Calculated properties

| Compound | System | Functional | Remark | ΔE_overall per atom removed [eV] |
|---|---|---|---|---|
| ScF₃(100) (6-fold coordinated site) | reaction Sc* + 3 F* + 3 Sn(acac)2(g) → Sc vacancy + Sc(acac)3(g) + 3 SnF(acac)(g) at a top Sc atom (originally bonded to 6 F), periodic surface cell, 1.62 nm² in area | r²SCAN+rVV10 | this method missed its lab check on which materials etch; includes a rearrangement of the surface; the vacancy's form may be peculiar to r2SCAN+rVV10 | 2.61 |